Computed values

r2SCAN meta-GGA gives Ru_Ge in rutile germanium(IV) oxide (1 in 16) an a-axis length of 4.417 Å, a lattice parameter c of 2.890 Å, an avg. dopant–NN distance (6 neighbors) of 1.958 Å and a relative change in mean atomic volume of 0.955 %.

r2SCAN meta-GGA predicts that As_Se (site 1 of 7) in Cd₅Zn₂Se₇ (Cm, No. 8) (1 in 21) has an a-axis length of 7.310 Å, a lattice constant b of 4.220 Å, a lattice parameter c of 24.63 Å, an avg. dopant–NN distance (4 neighbors) of 2.580 Å and a relative change in mean atomic volume of -0.167 %.

r2SCAN meta-GGA gives Hg_Ga in Sr₃Ga₂P₄ (C2/c, No. 15) (1 in 8) an a-axis length of 13.25 Å, a lattice constant b of 10.29 Å, a lattice parameter c of 6.652 Å, an avg. dopant–NN distance (4 neighbors) of 2.597 Å and a relative change in mean atomic volume of 0.906 %.

DFT (PBEsol) gives La3Pt2In3 (P-62m) an a-axis length of 7.782 Å and a lattice parameter c of 3.885 Å.

r2SCAN meta-GGA predicts that Zn_As (next to 6 Zr) in HfZrSbAs (P-3m1, No. 164) (1 in 8) has an a-axis length of 3.913 Å, a lattice parameter c of 13.30 Å, an avg. dopant–NN distance (6 neighbors) of 2.696 Å and a relative change in mean atomic volume of 0.073 %.

r2SCAN meta-GGA gives Tl_Al (site 3 of 3) in InGaAl₃Sb₅ (P1, No. 1) (1 in 9) an a-axis length of 4.434 Å, a lattice constant b of 6.278 Å, a lattice parameter c of 11.74 Å, an avg. dopant–NN distance (4 neighbors) of 2.855 Å and a relative change in mean atomic volume of 1.406 %.

r2SCAN meta-GGA predicts that Cd_Tl in Tl₂ZrF₆ (P-3m1, No. 164) (1 in 6) has an a-axis length of 6.094 Å, a lattice parameter c of 4.807 Å, an avg. dopant–NN distance (12 neighbors) of 3.138 Å and a relative change in mean atomic volume of -0.138 %.

r2SCAN meta-GGA gives MoN (P3m1) an a-axis length of 2.863 Å and a lattice parameter c of 2.839 Å.

r2SCAN meta-GGA gives CaPd4Ga2Al (R-3m) an a-axis length of 4.329 Å, a lattice parameter c of 24.87 Å, a theoretical density of 7.802 g/cm^3, an average nearest-neighbor distance of 2.578 Å and a smallest interatomic separation of 2.406 Å.

r2SCAN meta-GGA gives Pt_Si in chalcopyrite-type zinc silicon diphosphide (1 in 10) an a-axis length of 5.332 Å, a lattice parameter c of 10.67 Å, an avg. dopant–NN distance (4 neighbors) of 2.310 Å and a relative change in mean atomic volume of 0.211 %.

r2SCAN+rVV10 gives Ag_Pb (5-fold site) in Pb₃CdS₄ (Imm2, No. 44) (1 in 9) an a-axis length of 3.904 Å, a lattice constant b of 8.220 Å, a lattice parameter c of 12.06 Å, an avg. dopant–NN distance (5 neighbors) of 2.670 Å and a relative change in mean atomic volume of -2.566 %.

r2SCAN meta-GGA predicts that Si_Ge (site 4 of 4) in ZrMn₆GaGe₅ (P-6m2, No. 187) (1 in 15) has an a-axis length of 5.087 Å, a lattice parameter c of 8.200 Å, an avg. dopant–NN distance (8 neighbors) of 2.638 Å and a relative change in mean atomic volume of -0.456 %.

r2SCAN+rVV10 predicts that W₂SnS₄Se₂ (P1, No. 1) has an a-axis length of 9.106 Å, a lattice constant b of 9.358 Å and a lattice parameter c of 9.358 Å.

r2SCAN+rVV10 predicts that Sb_Se (site 6 of 8) in HfZrTa₂Se₈ (Cm, No. 8) (1 in 16) has an a-axis length of 25.76 Å, a lattice constant b of 3.614 Å, a lattice parameter c of 6.297 Å, an avg. dopant–NN distance (3 neighbors) of 2.828 Å and a relative change in mean atomic volume of 0.821 %.

r2SCAN meta-GGA predicts that Zn_Hg (site 3 of 5) in CdHg₅Te₆ (P1, No. 1) (1 in 10) has an a-axis length of 4.619 Å, a lattice constant b of 8.006 Å, a lattice parameter c of 12.22 Å, an avg. dopant–NN distance (4 neighbors) of 2.689 Å and a relative change in mean atomic volume of -1.781 %.

r2SCAN meta-GGA gives Ta10Ga6N (P-31m) an a-axis length of 7.678 Å and a lattice parameter c of 5.232 Å.

r2SCAN meta-GGA predicts that Se_S (next to 1 Ag and 3 Ni) in Ni₆AgS₈ (R-3, No. 148) (1 in 16) has an a-axis length of 9.049 Å, a lattice parameter c of 10.29 Å, an avg. dopant–NN distance (4 neighbors) of 2.381 Å and a relative change in mean atomic volume of 0.957 %.

r2SCAN meta-GGA gives Ra₃Mg₂Sb₄ (C2/m, No. 12) an a-axis length of 18.65 Å, a lattice constant b of 4.959 Å and a lattice parameter c of 8.014 Å.

r2SCAN+D3(BJ) predicts that NbSeI₃ (C2/c, No. 15) has an a-axis length of 7.140 Å, a lattice constant b of 14.06 Å and a lattice parameter c of 13.75 Å.

DFT (PBEsol) predicts that Au_Pt (12-fold site) in CrPt₅As (P4/mmm, No. 123) (1 in 20) has an a-axis length of 3.915 Å, a lattice parameter c of 7.089 Å, an avg. dopant–NN distance (12 neighbors) of 2.781 Å and a relative change in mean atomic volume of 0.537 %.

r2SCAN+D3(BJ) predicts that HfTiSSe₂Te (Pm, No. 6) has an a-axis length of 6.347 Å, a lattice constant b of 3.657 Å, a lattice parameter c of 6.366 Å, a theoretical density of 6.114 g/cm^3, an average nearest-neighbor distance of 2.561 Å and a mean separation ⟨d⟩ between hafnium and its 6 closest neighbors of 2.639 Å.

r2SCAN meta-GGA gives Pb₃Ti₂SnO₉ (Cm, No. 8) an a-axis length of 9.978 Å, a lattice constant b of 5.629 Å, a lattice parameter c of 6.944 Å, a theoretical density of 8.348 g/cm^3, an average nearest-neighbor distance of 2.032 Å and a lattice angle β of the conventional cell of 91.19 °.

HSE06 hybrid DFT gives Co_Al (4-fold site) in brownmillerite-type C2A (1 in 8) an a-axis length of 14.48 Å, a lattice constant b of 5.390 Å, a lattice parameter c of 5.235 Å, an avg. dopant–NN distance (4 neighbors) of 1.855 Å and a relative change in mean atomic volume of 0.616 %.

r2SCAN meta-GGA predicts that Sn_Sb (site 4 of 6) in a sheet of Sb₂SSeTe (1 in 18) (remark: doubtful: the cells may differ in a second way, such as a distortion that only some of them made, so their differences needn't come from the stated change) has an a-axis length of 4.123 Å, a lattice constant b of 21.39 Å, a distance between the outermost atomic planes of 7.371 Å, an avg. dopant–NN distance (6 neighbors) of 2.983 Å and a ΔA_atom/A_atom of 2.149 %.